DFT results

Q: What does transition-state theory on ωB97M-V//r2SCAN+rVV10 give for the reaction [C8H17O3P]H* + Hf(NMe2)4 → [C8H17O3P]Hf(NMe2)3* + HNMe2 (Hf(NMe2)4 = tetrakis(dimethylamido)hafnium) at a full inhibitor layer of octylphosphonic acid (bound by OctPO3H2 + OH* → PC8H18O3* + H2O; 4.1 per nm²), less one molecule per cell, on amorphous SiO2 film surface with an areal OH density of 4.1/nm² (1.45 nm² cell, gas at 10 Pa) (remark: not checked against measurements; a higher saddle may lie on the way; an unconfirmed saddle; one patch of a glass that a learned potential made; the reference layer relaxed to a lower form; the separated products may be too high; the slab has a lower form; with estimated vibrations)?
A: The log10 of the net rate per site in s⁻¹, ignoring competing reactions (150 °C) is 3.8, the log10 of the net rate per site in s⁻¹, ignoring competing reactions (250 °C) is 2.6 and the log10 of the net rate per site in s⁻¹, ignoring competing reactions (350 °C) is 1.8.

Task: estimate the r2SCAN+rVV10 result for the reaction [CH3O3S]* + Ru(EtCp)2 → EtCp* + [CH3O3S]Ru(EtCp)* (Ru(EtCp)2 = bis(ethylcyclopentadienyl)ruthenium) at a full inhibitor layer of methanesulfonic acid (bound by MeSO3H → CH3SO3* + ½ H2; 5.6 per nm²), less one molecule per cell, on bare TiN(100) (1.78 nm² cell) (remark: not checked against measurements; a lower path may exist; from a constrained structure, not a true saddle).
Answer: transition-state energy (relative to the separated reactants) 6.41 eV and activation barrier (from the adsorbed state) 7.29 eV

Task: estimate the transition-state theory on HSE06-D3(BJ)//r2SCAN+rVV10 result for the reaction O-[C6H11]* + MoO2Cl2 → O-MoOCl2(O[C6H11])* at a full inhibitor layer of 3-hexyne (bound by hexyne + H* → C6H11*; 2.5 per nm²), less one molecule per cell, on amorphous HfO2 film surface with an areal OH density of 6.7/nm² (1.19 nm² cell, gas at 10 Pa) (remark: not checked against measurements; from a constrained structure, not a true saddle; one patch of a glass that a learned potential made; with estimated vibrations).
Answer: log10 of the rate constant of the reaction from the adsorbed state in s⁻¹ (400 °C) -0.4

Q: What does transition-state theory on r2SCAN+rVV10 give for the reaction [C4H10O3Si]H* + Hf(NMe2)4 → [C4H10O3Si]Hf(NMe2)3* + HNMe2 (Hf(NMe2)4 = tetrakis(dimethylamido)hafnium) at a full inhibitor layer of butyltrihydroxysilane (bound by Si(nBu)(OH)3 → SiC4H11O3* + ½ H2; 5.4 per nm²), less one molecule per cell, on bare W(110) (1.48 nm² cell, gas at 10 Pa) (remark: not checked against measurements; the reference layer relaxed to a lower form; with estimated vibrations)?
A: The Arrhenius activation energy of the reaction from the adsorbed state (250 °C) is 1.07 eV, the log10 of the prefactor of the reaction from the adsorbed state in s⁻¹ (250 °C) is 8.5, the log10 of the rate constant of the reaction from the adsorbed state in s⁻¹ (250 °C) is -1.8, the log10 of the reverse rate constant in s⁻¹ (250 °C) is 6.5 and the log10 of the reaction probability per collision (250 °C) is -16.0.

Q: What does transition-state theory on optB88-vdW//r2SCAN+rVV10 give for the reaction Hf(NMe2)4 → C8H23HfN4* + H* (by C-H scission, on the surface's metal atoms; Hf(NMe2)4 = tetrakis(dimethylamido)hafnium) at a full inhibitor layer of (dimethylamino)trimethylsilane (bound by SiMe3(NMe2) → SiC3H9* + C2H6N*; 1.1 per nm²) on (2×2) oxygen-covered Ru(0001) surface (¼ ML in threefold hcp sites) (1.76 nm² cell, gas at 10 Pa) (remark: not checked against measurements; the inhibitors move aside, over an unknown barrier; with estimated vibrations)?
A: The log10 of the rate constant of the reaction from the adsorbed state in s⁻¹ (250 °C) is 0.1.